Calculated properties

| Crystal | Symmetry | Functional | Quasiparticle mass renormalisation m*/m_DFT within the Gutzwiller approximation (GA) | γ per f.u. (Gutzwiller) [mJ/(mol K²)] | r.m.s. on-site magnetic moment per Cartesian component at the largest-moment site (Gutzwiller method) [μB] |
|---|---|---|---|---|---|
| Ti₂CsOTe₂ | P4/mmm | PBEsol+Gutzwiller | 1.17 | 5.1 | 1.47 |